First-principles data

Calculations on Nb on W's site next to a vacancy of S in 2H-WS2 (P63/mmc) (2H polytype, at the measured lattice, charge -1, atom: Nb with 5 S at 2.42 to 2.44 Å and 2 W at 3.05 Å, part of the defect) with r2SCAN ΔSCF (remark: such values missed their lab check, which had only other elements) yield a core-level Nb 3d binding-energy shift (relative to Nb on W's site at charge -1) of 0.05 eV, an initial-state part of the Nb 3d shift (relative to Nb on W's site at charge -1) of 0.11 eV and a final-state (screening) part of the Nb 3d shift (relative to Nb on W's site at charge -1) of -0.06 eV.

With r2SCAN ΔSCF, we obtain for the Nb_Hf–N_i complex in m-HfO2 (charge +2, atom: Nb with 7 O at 2.03 to 2.19 Å and 1 N at 2.07 Å, part of the defect) (remark: such values missed their lab check, which had only other elements) a core-level Nb 3d binding-energy shift (relative to Nb on Hf's site at charge +1) of -0.11 eV, an initial-state part of the Nb 3d shift (relative to Nb on Hf's site at charge +1) of 0.02 eV and a final-state (screening) part of the Nb 3d shift (relative to Nb on Hf's site at charge +1) of -0.13 eV.